ThCr2Si2-type Co2SrSi2; BLYP (remark: doubtful: it includes the strain energy of another functional's geometry); ΔE_f -0.46 eV/atom
GeSiO4 (I41md); MACE-MPA-0 (machine-learned potential); ΔE_f -2.27 eV/atom
hcp cobalt (P6_3/mmc, hexagonal), (0001) face, 13.9 Å thick film; GGA-PBEsol; net magnetic moment μ 1.58 μB/atom
Ir2SrAs2 (I4/mmm, tetragonal); DFT-LDA (remark: doubtful: it includes the strain energy of another functional's geometry); ΔE_f -0.56 eV/atom
dinickel germanide (P6_3/mmc, hexagonal), point defect Au_Ni (14-fold site), substituted fraction x = 1/24; r2SCAN+rVV10; energy of substitution 1.17 eV
ordered Mg0.5Zn0.5SnO2 (Pm, monoclinic), point defect Vac_O^× (site 1 of 4), supercell of 32 atoms; r2SCAN+rVV10; computed maximum bandgap in the neighbourhood of the Fermi energy 1.135 eV; computed energy of the lowest unoccupied state relative to the highest occupied state 1.135 eV
baddeleyite (zirconium dioxide), point defect Mo_Zr, substituted fraction x = 1/8; r²SCAN; energy of substitution 5.67 eV
SnMnF6 (P-1, triclinic); HSE; lattice parameter along the a axis 5.616 Å; lattice parameter b 5.618 Å; unit-cell edge length c 5.720 Å